DFT results

Formula  Space group  Case  Method  Remark  Result
zirconium orthosilicate  I41/amd  substitutional Re on the Zr site (ReZr)  r2SCAN with HSE06 band edges  such peaks were too low in GaN  luminescence band maximum for radiative capture of an electron by the defect with charge +1 1.73 eV
monoclinic arsenic selenide  P21/c  substitutional Cr on the As site (CrAs), 4e site, 3-fold Se coordination, ⟨d⟩ = 2.42 Å  r2SCAN+rVV10 with HSE06 band edges  such peaks were too low in GaN; this method missed its lab check on levels  Eem (radiative h⁺ capture, initial charge -1) 1.13 eV